Simulation summary

When Cs2ClBr (space group P4/mmm) (biaxially strained by +3% in the (001) plane) is calculated with GW (G₀W₀@PBEsol), the calculated smallest direct gap is 6.883 eV.

In the lab, ZnTa2O6 (Pbcn) shows a band gap of 4.36 eV. We ran PBE0@PBE on trirutile zinc tantalate and found that its calculated band gap is 5.4 eV.

We ran SevenNet-0 (machine-learned potential) on Hf5CuSn3 (space group P63/mcm) (-1% biaxial strain in the (0001) plane) and found that its energy relative to the unstrained cell is 2.539 meV/atom and its mean in-plane stress, positive in tension is -1.992 GPa.

When ZrMoO5 (space group Pm) (biaxially strained by +0.5% in the (010) plane) is calculated with revPBE (remark: doubtful: the k-points may have missed a band edge, or a crossing of bands), the mean electron mass is 0.78 electron masses.